{"compound": "BaPd(IO3)4", "space_group": "P1", "method": "r2SCAN", "remark": "without LO-TO splitting", "highest optical phonon frequency at Γ [cm⁻¹]": 809}
{"compound": "NbO2F", "space_group": "Ima2", "method": "r2SCAN", "remark": "without LO-TO splitting", "highest optical phonon frequency at Γ [cm⁻¹]": 1003}